DFT results

| compound | symmetry | method | result | measured |
|---|---|---|---|---|
| AgZnGaTe3 | Cm | DFT (r2SCAN) | mass density 5.77 g/cm3; energy relative to competing phases 17 meV per atom; cohesive energy of the solid 2.73 eV per atom | - |
| Sr3Nb2O8 | R-3m | DFT (r2SCAN) | mass density 4.70 g/cm3; energy relative to competing phases 62 meV per atom; cohesive energy of the solid 6.29 eV per atom | - |
| La7LuNb24O72 | Cm | DFT (r2SCAN) | mass density 5.16 g/cm3; energy relative to competing phases 34 meV per atom; cohesive energy of the solid 6.86 eV per atom | - |
| ordered ZnSiSb1.9375P0.0625 | C2 | HSEsol | mass density 5.19 g/cm3; energy relative to competing phases 44 meV per atom | - |
| Sn15TaTe16 | R3m | r2SCANh | mass density 6.39 g/cm3; energy relative to competing phases 77 meV per atom | - |
| Ti2AlC MAX phase | P6_3/mmc | DFT (r2SCAN) | mass density 4.04 g/cm3; energy relative to competing phases -13 meV per atom; cohesive energy of the solid 5.93 eV per atom; density of states at the Fermi energy 0.31 per eV per atom | density 4.11 g/cm³ (theoretical density from lattice parameters) |
| Ag2GaBSe4 | I-4 | r2SCAN+rVV10 | mass density 5.88 g/cm3; energy relative to competing phases 24 meV per atom; cohesive energy of the solid 3.63 eV per atom | - |
| mitrofanovite Pt3Te4 | R-3m | r2SCAN+rVV10 | mass density 10.97 g/cm3; energy relative to competing phases -6 meV per atom; cohesive energy of the solid 4.46 eV per atom; density of states at the Fermi energy 0.29 per eV per atom | - |
| Na2ZrO3 | C2/c | DFT (r2SCAN) | mass density 4.26 g/cm3; energy relative to competing phases 44 meV per atom; cohesive energy of the solid 5.49 eV per atom | Na2ZrO3 (hexagonal): density 4 g/cm³ |
| Zr4TiSiSb2 | I4/mcm | DFT (r2SCAN) | mass density 7.03 g/cm3; energy relative to competing phases -25 meV per atom; cohesive energy of the solid 5.52 eV per atom; density of states at the Fermi energy 0.68 per eV per atom | - |
| Sc4Pt3Cu | Pm | DFT (r2SCAN) | mass density 9.36 g/cm3; energy relative to competing phases 19 meV per atom; cohesive energy of the solid 5.70 eV per atom; density of states at the Fermi energy 0.59 per eV per atom | - |
| Li16Mn7WTe8O48 | P1 | r2SCAN+U | mass density 5.32 g/cm3; energy relative to competing phases 70 meV per atom | - |